Computed values

## trigonal CHo₂N₂O₂ (space group P3̄m1)
HSE06 results
largest spin moment on one atom: 3.946 μB

## orthorhombic Ga₃InZn₄Zr₈ (space group Immm)
r2SCAN results
density of states within about 0.4 eV of the Fermi level: 0.650 states/eV per atom